Computed values

Al₂O₃ (amorphous), one N2 molecule, at the bottleneck of one simulation cell, centered 1.65 Å from the nearest atom of the unperturbed glass, shortest guest–host contact N···Al 1.89 Å by r²SCAN+rVV10 (remark: a learned potential made the glass; bonds of the glass change; for the intact gas, which may also react with the glass; the gas only turns or shifts at the saddle; the gas is partly an ion, which semilocal DFT favours; a lower path may be missing) -> length of the hop over the barrier 0.0 Å, largest net move of an atom of the glass in the hop over the barrier 1.3 Å, barrier of that single hop from its shallower side (at coarser settings) 0.61 eV, barrier of that single hop from its deeper side (at coarser settings) 0.68 eV
a-SiCN:H (21 at.% H, Si₄₆N₃₂C₂₆H₂₈), one NH3 molecule, bottleneck of a single cell, ring of 8 Si + 3 C + 5 N, center 1.33 Å from nearest unperturbed host atom, min. contact H–H 1.70 Å by r²SCAN+rVV10 (remark: the glass is a bond-switching model; bonds of the glass change; for the intact gas, which may also react with the glass; counted from a lower form of the glass; a lower path may be missing) -> length of the hop over the barrier 2.5 Å, largest net move of an atom of the glass in the hop over the barrier 1.1 Å, barrier of that single hop from its shallower side (at coarser settings) 0.66 eV, barrier of that single hop from its deeper side (at coarser settings) 1.56 eV
Si₄₀O₄₀N₁₈C₁₀H₁₄ model of amorphous SiOCN with 11 at.% hydrogen, one CH4 molecule, bottleneck of a single cell, ring of 9 Si + 6 N + 3 O, center 1.74 Å from nearest unperturbed host atom, min. contact H–H 1.84 Å by r²SCAN+rVV10 (remark: the glass is a bond-switching model) -> length of the hop over the barrier 5.2 Å, largest net move of an atom of the glass in the hop over the barrier 0.1 Å, barrier of that single hop from its shallower side (at coarser settings) 1.16 eV, barrier of that single hop from its deeper side (at coarser settings) 1.65 eV
a-SiCN:H (39 at.% H, Si₃₆N₂₂C₂₈H₅₄), one H2O molecule, at the bottleneck of one simulation cell, centered 1.24 Å from the nearest atom of the unperturbed glass, shortest guest–host contact H···N 1.76 Å by r²SCAN+rVV10 (remark: the glass is a bond-switching model; for the intact gas, which may also react with the glass) -> length of the hop over the barrier 3.8 Å, largest net move of an atom of the glass in the hop over the barrier 1.8 Å, barrier of that single hop from its shallower side (at coarser settings) 0.20 eV, barrier of that single hop from its deeper side (at coarser settings) 1.35 eV
SiO₂ glass of ordinary density modelled by the bond-switching method, one CO molecule, at the bottleneck of one simulation cell, within a ring of 8 Si and 8 O, centered 2.01 Å from the nearest atom of the unperturbed glass, shortest contact C···O 2.48 Å by r²SCAN+rVV10 (remark: the glass is a bond-switching model) -> length of the hop over the barrier 6.1 Å, largest net move of an atom of the glass in the hop over the barrier 0.1 Å, barrier of that single hop from its shallower side (at coarser settings) 1.20 eV, barrier of that single hop from its deeper side (at coarser settings) 1.23 eV
Si₃₂P₄O₇₄ supercell representing PSG with Si/P = 8, one Kr atom, one amorphous cell, at its Si11P1O12 ring bottleneck, nearest atom 2.07 Å from the center in the gas-free matrix, minimum penetrant–matrix distance Kr–O 2.65 Å by r²SCAN+rVV10 (remark: the glass is a bond-switching model) -> length of the hop over the barrier 8.6 Å, largest net move of an atom of the glass in the hop over the barrier 0.1 Å, barrier of that single hop from its shallower side (at coarser settings) 1.63 eV, barrier of that single hop from its deeper side (at coarser settings) 1.75 eV
HfO₂ (amorphous), one Kr atom, at the bottleneck of one simulation cell, within a ring of 6 Hf and 6 O, centered 0.78 Å from the nearest atom of the unperturbed glass, shortest contact Kr···O 2.44 Å by r²SCAN+rVV10 (remark: a learned potential made the glass; bonds of the glass change; a lower path may be missing) -> length of the hop over the barrier 3.1 Å, largest net move of an atom of the glass in the hop over the barrier 1.8 Å, barrier of that single hop from its shallower side (at coarser settings) 0.59 eV, barrier of that single hop from its deeper side (at coarser settings) 2.75 eV
porous organosilicate glass (SiCOH) with a CH3:Si ratio of 2:3 (Si₂₇C₁₈O₄₅H₅₄ model), one Cl2 molecule, at the bottleneck of one simulation cell, centered 2.44 Å from the nearest atom of the unperturbed glass, shortest guest–host contact Cl···H 2.81 Å by r²SCAN+rVV10 (remark: the glass is a bond-switching model; for the intact gas, which may also react with the glass) -> length of the hop over the barrier 2.2 Å, largest net move of an atom of the glass in the hop over the barrier 0.5 Å, barrier of that single hop from its shallower side (at coarser settings) 0.09 eV, barrier of that single hop from its deeper side (at coarser settings) 0.23 eV
Ta₂O₅ (amorphous), one H2 molecule, at the bottleneck of one simulation cell, within a ring of 6 Ta and 6 O, centered 1.74 Å from the nearest atom of the unperturbed glass, shortest contact H···O 2.11 Å by r²SCAN+rVV10 (remark: a learned potential made the glass; bonds of the glass change) -> length of the hop over the barrier 7.5 Å, largest net move of an atom of the glass in the hop over the barrier 0.2 Å, barrier of that single hop from its shallower side (at coarser settings) 1.07 eV, barrier of that single hop from its deeper side (at coarser settings) 1.38 eV
hydrogenated silicon nitride glass (SiN:H, H atomic fraction 20%) represented by Si₄₄N₆₂H₂₆, one Ne atom, in one cell's bottleneck window, ringed by 9 silicon and 9 nitrogen atoms, centered 1.43 Å from the nearest atom of the unperturbed matrix, closest approach 1.96 Å between neon and hydrogen by r²SCAN+rVV10 (remark: the glass is a bond-switching model) -> length of the hop over the barrier 4.5 Å, largest net move of an atom of the glass in the hop over the barrier 0.2 Å, barrier of that single hop from its shallower side (at coarser settings) 0.73 eV, barrier of that single hop from its deeper side (at coarser settings) 0.92 eV
amorphous SiC:H with a hydrogen content of 42 at.% (simulation cell Si₄₀C₄₄H₆₀), one H2O molecule, bottleneck geometry for a single cell: centre to nearest atom of the empty glass 1.56 Å, shortest guest–glass separation H···H 1.37 Å by r²SCAN+rVV10 (remark: the glass is a bond-switching model) -> length of the hop over the barrier 3.6 Å, largest net move of an atom of the glass in the hop over the barrier 0.7 Å, barrier of that single hop from its shallower side (at coarser settings) 0.85 eV, barrier of that single hop from its deeper side (at coarser settings) 0.92 eV
amorphous sp²-bonded BN, one H2 molecule, at one cell's bottleneck, in a ring of 9 B and 9 N atoms, centred 2.15 Å from the nearest atom of the undisturbed glass, closest contact H to N 1.96 Å by r²SCAN+rVV10 (remark: the glass is a bond-switching model; for the intact gas, which may also react with the glass) -> length of the hop over the barrier 5.9 Å, largest net move of an atom of the glass in the hop over the barrier 0.1 Å, barrier of that single hop from its shallower side (at coarser settings) 0.45 eV, barrier of that single hop from its deeper side (at coarser settings) 0.53 eV